Simulation summary

the gas-phase reaction [BPh3]2 → 2 BPh3 was studied in r²SCAN-D4//PBE0-D3(BJ) (remark: not checked against measurements; the dimer is a loose pair), where its dissociation enthalpy ΔH at 298 K equals 50.6 kJ/mol.
The band of the antisymmetric Si-H stretch of SiH3 bonded to Si (one mode per cell) at the reacting site after the step Si2H6(g) → Si2H5* + H* (at two bonded surface atoms (bare Si and bare Si)) on otherwise H-saturated Si(110) surface (1.3 nm² cell) was studied in r²SCAN+rVV10 (remark: the product may have lower forms), where its harmonic wavenumber equals 2226 cm-1, its anharmonic frequency (Morse estimate) equals 2148 cm-1 and its harmonic wavenumber with deuterium substituted for hydrogen equals 1608 cm-1.
Ge substituting for As at the (111) coherent twin boundary in gallium arsenide (F$\bar{4}$3m, No. 216) (a rotation twin, charge -1) was studied in PBEsol on rescaled r²SCAN geometries (VASP) (remark: not checked against measurements; uncertain by about 0.005 eV from the potential step across the fault), where its dopant segregation energy at the site closest to the fault plane, taken from the side of the polar fault with the lower dopant energy, negative values meaning segregation is favored equals 0.015 eV and its dopant segregation energy at the most favorable site near the fault, taken from the side of the polar fault with the lower dopant energy, negative values meaning segregation is favored equals 0.000 eV.
Within PBEsol + non-self-consistent spin-orbit coupling on rescaled r²SCAN geometries, a free-standing 0.56 nm diameter [111] nanowire of Au (Fm-3m) (10 atoms per repeat, 300 K, current along the wire) (remark: not checked against measurements; partly reconstructed from the ideal cut) is found to have a conductance in the ballistic limit of 3.00 G₀, a specific ballistic conductance G$_b$/A of 0.966 ×10¹⁵ S/m², a (G$_{bal}$/A)/(G$_{bal}$/A)_bulk of 1.13 and a conductivity relative to bulk at the same constant relaxation time of 0.957.